According to rev-vdW-DF2, W2IrRh5 [Amm2] has a density of states within about 0.4 eV of the Fermi energy of 0.684 states/eV per atom. At the DFT-HSE06 level, Hf6B3N2 [C2/m] shows a density of states within about 0.4 eV of the Fermi energy of 0.231 states/eV per atom.